DFT results

GaN, fluorine-indium pair (Fᵢ–In_Ga), charge 0, spin 1/2, about C1 symmetry, nucleus: Ga with 4 N at 1.93 to 1.95 Å, 4.54 Å from the atom with the most spin | DD-PBE0 on HSE06 geometries (remark: this charge is never the stable one) | ⁶⁹Ga quadrupole coupling constant 3.91 MHz | spin-up minus spin-down electron count in the atom's Voronoi cell 0.005 electrons